Y4NiS3 in P2/c / r²SCAN / principal EFG component Vzz at the Ni site: -2.30 ×10²¹ V/m² / EFG asymmetry (Ni): 0.70 / Ni NQCC (absolute value): 9.00 MHz / highest nuclear quadrupole resonance frequency of nickel: 4.86 MHz
Ca2Rh5GeSi2 in P4/mbm, tetragonal / r²SCAN / principal EFG component Vzz at the Ca site: -2.83 ×10²¹ V/m² / EFG asymmetry (Ca): 0.57 / Ca NQCC (absolute value): 2.79 MHz / highest nuclear quadrupole resonance frequency of calcium: 0.577 MHz / principal EFG component Vzz at the Ge site: 6.37 ×10²¹ V/m² / EFG asymmetry (Ge): 0.00
Sr3Rh4Ge4 in I-43m, cubic / r²SCAN / principal EFG component Vzz at the Sr site: -15.2 ×10²¹ V/m² / EFG asymmetry (Sr): 0.00 / Sr NQCC (absolute value): 112 MHz / highest nuclear quadrupole resonance frequency of strontium: 18.7 MHz / principal EFG component Vzz at the Rh site: -1.91 ×10²¹ V/m² / EFG asymmetry (Rh): 0.00
TbPdSb2 in P4/nmm, tetragonal / r²SCAN / principal EFG component Vzz at the Pd site: 3.11 ×10²¹ V/m² / EFG asymmetry (Pd): 0.00 / Pd NQCC (absolute value): 49.6 MHz / highest nuclear quadrupole resonance frequency of palladium: 14.9 MHz